1H-MoTe$_{2}$ monolayer, free-standing, with one top-side Te point vacancy and one Ni atom (where it lands from above) was studied in r2SCAN+rVV10 (remark: this method missed its lab check), where its height relative to the layer mid-plane (negative below) equals 1.45 Å.

one Ti atom on a free-standing 1H-MoS$_{2}$ sheet with an O impurity on one S site of the upper surface (at the transition state for passing through) was studied in r2SCAN+rVV10, where its height relative to the layer mid-plane (negative below) equals 0.49 Å, its q$_{Bader}$(Ti) equals 1.62 e, its Hirshfeld magnetic moment of Ti equals 0.00 Bohr magnetons, its total spin moment M$_{tot}$ equals 0 Bohr magnetons, its d$_{min}$(Ti–O) equals 1.83 Å and its d$_{min}$(Ti–S) equals 2.34 Å.

Within r2SCAN+rVV10, one Zr atom on a free-standing 1H-MoS$_{2}$ sheet with an O impurity on one S site of the upper surface (where it lands from below) (remark: this method missed its lab check) is found to have a height relative to the layer mid-plane (negative below) of -3.11 Å.

Within r2SCAN+rVV10, Ag adatom on a free-standing 1T-HfS$_{2}$ monolayer containing a single top-layer S vacancy (where it lands from below) (remark: this method missed its lab check) is found to have a height relative to the layer mid-plane (negative below) of -2.86 Å.

Within r2SCAN+rVV10, one Fe atom on a free-standing 1H-WS$_{2}$ sheet with an O impurity on one S site of the upper surface (where it lands from above) (remark: this method missed its lab check) is found to have a height relative to the layer mid-plane (negative below) of 2.64 Å.

one Ni atom on a free-standing 1H-MoSe$_{2}$ sheet with an O impurity on one Se site of the upper surface (where it lands from above) was studied in r2SCAN+rVV10 (remark: this method missed its lab check), where its height relative to the layer mid-plane (negative below) equals 2.36 Å.

Within r2SCAN+rVV10, 1H-WS$_{2}$ monolayer, free-standing, with one top-side S point vacancy and one Co atom (where it lands from above) (remark: this method missed its lab check) is found to have a height relative to the layer mid-plane (negative below) of 1.76 Å.

one Pd atom on free-standing monolayer 1T-PtSe2 with one Se vacancy in the upper face (where it lands from above) was studied in r2SCAN+rVV10 (remark: this method missed its lab check), where its height relative to the layer mid-plane (negative below) equals 1.40 Å.

single Pd atom on freestanding 1H-WSe$_{2}$ monolayer with two adjacent Se vacancies in the top Se layer (at the transition state for passing through) was studied in r2SCAN+rVV10, where its height relative to the layer mid-plane (negative below) equals -1.61 Å, its q$_{Bader}$(Pd) equals -0.17 e, its Hirshfeld magnetic moment of Pd equals 0.07 Bohr magnetons, its total spin moment M$_{tot}$ equals 0 Bohr magnetons, its d$_{min}$(Pd–Se) equals 2.33 Å and its d$_{min}$(Pd–W) equals 2.52 Å.

Within r2SCAN+rVV10, one manganese atom on an unsupported hexagonal BN monolayer with a 21.8° tilt boundary of five- and seven-membered rings, with N-N bonds (at the transition state for passing through) is found to have a height relative to the layer mid-plane (negative below) of 2.04 Å, a q$_{Bader}$(Mn) of 0.46 e, a Hirshfeld magnetic moment of Mn of 5.17 Bohr magnetons, a total spin moment M$_{tot}$ of 5 Bohr magnetons, a d$_{min}$(Mn–N) of 2.03 Å and an energy cost of deforming the sheet of 1.16 eV.

Within r2SCAN+rVV10, single Zn atom on freestanding 1H-WS$_{2}$ monolayer with two adjacent S vacancies in the top S layer (where it lands from above) (remark: this method missed its lab check) is found to have a height relative to the layer mid-plane (negative below) of 1.80 Å.

one Mo atom on free-standing monolayer 1H-MoS2 with O in place of one S of the upper face (where it lands from below) was studied in r2SCAN+rVV10 (remark: this method missed its lab check), where its height relative to the layer mid-plane (negative below) equals -2.82 Å.

one Mn atom on free-standing monolayer 1H-NbS2 with one S vacancy in the upper face (at the transition state for passing through) was studied in rev-vdW-DF2, where its height relative to the layer mid-plane (negative below) equals -0.52 Å, its q$_{Bader}$(Mn) equals 0.56 e, its Hirshfeld magnetic moment of Mn equals 1.93 Bohr magnetons, its total spin moment M$_{tot}$ equals 1.39 Bohr magnetons, its d$_{min}$(Mn–S) equals 2.16 Å and its d$_{min}$(Mn–Nb) equals 2.51 Å.

one Ru atom on free-standing monolayer 1H-MoTe2 with O in place of one Te of the upper face (where it lands from above) was studied in r2SCAN+rVV10 (remark: this method missed its lab check), where its height relative to the layer mid-plane (negative below) equals 1.16 Å.

Within rev-vdW-DF2, 1H-TaS$_{2}$ monolayer, free-standing, with one top-side S point vacancy and one Zn atom (where it lands from above) (remark: the same calculation in r2SCAN+rVV10 missed its lab check) is found to have a height relative to the layer mid-plane (negative below) of 1.91 Å.

Within r2SCAN+rVV10, 1H-MoSe$_{2}$ monolayer, free-standing, with one top-side Se point vacancy and one Na atom (at the transition state for passing through) is found to have a height relative to the layer mid-plane (negative below) of -1.08 Å, a q$_{Bader}$(Na) of 0.77 e, a Hirshfeld magnetic moment of Na of 0.01 Bohr magnetons, a total spin moment M$_{tot}$ of 1 Bohr magnetons, a d$_{min}$(Na–Se) of 2.43 Å and a d$_{min}$(Na–Mo) of 2.62 Å.

1H-WS$_{2}$ monolayer, free-standing, with one top-side S point vacancy and one Ta atom (at the transition state for passing through) was studied in r2SCAN+rVV10, where its height relative to the layer mid-plane (negative below) equals -1.46 Å, its q$_{Bader}$(Ta) equals 1.33 e, its Hirshfeld magnetic moment of Ta equals 0.04 Bohr magnetons, its total spin moment M$_{tot}$ equals 1 Bohr magnetons, its d$_{min}$(Ta–S) equals 2.29 Å and its d$_{min}$(Ta–W) equals 2.50 Å.

Within r2SCAN+rVV10, Ni adatom on a free-standing 1T-PtS$_{2}$ monolayer containing a single top-layer S vacancy (where it lands from above) (remark: this method missed its lab check) is found to have a height relative to the layer mid-plane (negative below) of 1.26 Å.

Within r2SCAN+rVV10, Cs adatom on a free-standing 1T-PtSe$_{2}$ monolayer containing a single top-layer Se vacancy (where it lands from above) (remark: this method missed its lab check) is found to have a height relative to the layer mid-plane (negative below) of 3.09 Å.

Within r2SCAN+rVV10, one Sb atom on a free-standing 1H-MoTe$_{2}$ sheet with an O impurity on one Te site of the upper surface (where it lands from below) (remark: this method missed its lab check) is found to have a height relative to the layer mid-plane (negative below) of -4.52 Å.

Ru adatom on a free-standing 1T-SnS$_{2}$ monolayer containing a single top-layer S vacancy (where it lands from below) was studied in r2SCAN+rVV10 (remark: this method missed its lab check), where its height relative to the layer mid-plane (negative below) equals -2.04 Å.

isolated W atom on free-standing monolayer octahedral (1T) PtSe$_{2}$ with one Pt site vacant (where it lands from above) was studied in r2SCAN+rVV10 (remark: this method missed its lab check; the atom pulls one of the sheet's from its place), where its height relative to the layer mid-plane (negative below) equals 0.14 Å.

1H-WS$_{2}$ monolayer, free-standing, with one top-side S point vacancy and one Li atom (where it lands from below) was studied in r2SCAN+rVV10 (remark: this method missed its lab check), where its height relative to the layer mid-plane (negative below) equals -3.04 Å.

Within r2SCAN+rVV10, one lithium atom on an unsupported hexagonal BN monolayer with a 21.8° tilt boundary of five- and seven-membered rings, with N-N bonds (at its deepest site) is found to have a height relative to the layer mid-plane (negative below) of -2.01 Å, a q$_{Bader}$(Li) of 0.91 e, a Hirshfeld magnetic moment of Li of 0.01 Bohr magnetons, a total spin moment M$_{tot}$ of 1 Bohr magnetons and a d$_{min}$(Li–N) of 1.87 Å.

Within r2SCAN+rVV10, one Ni atom on a free-standing 1H-WSe$_{2}$ sheet with an O impurity on one Se site of the upper surface (where it lands from below) (remark: this method missed its lab check) is found to have a height relative to the layer mid-plane (negative below) of -2.58 Å.

Mn adatom on a free-standing 1T-ZrS$_{2}$ monolayer containing a single top-layer S vacancy (where it lands from below) was studied in r2SCAN+rVV10 (remark: this method missed its lab check), where its height relative to the layer mid-plane (negative below) equals -1.81 Å.

Within r2SCAN+rVV10, one Cu atom on a free-standing 1H-MoSe$_{2}$ sheet with an O impurity on one Se site of the upper surface (where it lands from above) (remark: this method missed its lab check) is found to have a height relative to the layer mid-plane (negative below) of 2.63 Å.

individual Cd atom on a free-standing 1H-WSe$_{2}$ membrane with a single-atom W vacancy (where it lands from below) was studied in r2SCAN+rVV10 (remark: this method missed its lab check), where its height relative to the layer mid-plane (negative below) equals 0.00 Å.

one aluminum atom on an unsupported hexagonal BN monolayer with a 21.8° tilt boundary of five- and seven-membered rings, with N-N bonds (where it lands from below) was studied in r2SCAN+rVV10 (remark: this method missed its lab check), where its height relative to the layer mid-plane (negative below) equals -2.44 Å.

Ni adatom on a free-standing 1T-HfS$_{2}$ monolayer containing a single top-layer S vacancy (at the transition state for passing through) was studied in r2SCAN+rVV10, where its height relative to the layer mid-plane (negative below) equals 0.37 Å, its q$_{Bader}$(Ni) equals -0.52 e, its Hirshfeld magnetic moment of Ni equals 0.00 Bohr magnetons, its total spin moment M$_{tot}$ equals 0 Bohr magnetons, its d$_{min}$(Ni–Hf) equals 2.39 Å and its energy cost of deforming the sheet equals 0.42 eV.

Within r2SCAN+rVV10, Bi adatom on a free-standing GaS monolayer containing a single top-layer S vacancy (where it lands from above) (remark: this method missed its lab check) is found to have a height relative to the layer mid-plane (negative below) of 3.07 Å.

Within r2SCAN+rVV10, Ta adatom on a free-standing 1T-PtSe$_{2}$ monolayer containing a single top-layer Se vacancy (at the transition state for passing through) is found to have a height relative to the layer mid-plane (negative below) of -2.03 Å, a q$_{Bader}$(Ta) of 1.41 e, a Hirshfeld magnetic moment of Ta of 0.91 Bohr magnetons, a total spin moment M$_{tot}$ of 3 Bohr magnetons, a d$_{min}$(Ta–Se) of 2.38 Å and a d$_{min}$(Ta–Pt) of 2.84 Å.